First-principles data

With PBEsol, we obtain for orthorhombic tungsten titanium oxide WTiO4 (Cmmm) a volume per atom of 10.8 Å3/atom. With LDA, we obtain for a two-dimensional (2D) nanosheet of zirconium telluride ZrTe5 an electron work function of 4.65 eV. With PET-OMat-S (machine-learned potential), we obtain for orthorhombic copper calcium aluminum arsenide CuCaAlAs2 (Pmmm) a formation enthalpy of -0.13 eV per atom. Calculations on tetragonal barium aluminum tantalum oxide Ba2AlTaO6 (P4/mmm) with PBE0 yield a calculated minimum direct energy gap of 3.400 eV.